DFT results

AlAs₂Ga₂InN₂ [Pm, #6] (at a pressure of 2 GPa) was studied in hybrid DFT (HSE06), where its volume equals 17.0 Å³ per atom.
Within DFT (r2SCAN), GaB5P6 [P31m] is found to have a volume of 12.9 Å³ per atom.
Sr2AlNbO6 [I4/m] was studied in MACE-MPA-0+D3(BJ) (machine-learned potential), where its volume equals 12.0 Å³ per atom.
AlBN₂ [Pmc2₁, #26] was studied in DFT (LDA), where its volume equals 7.9 Å³ per atom.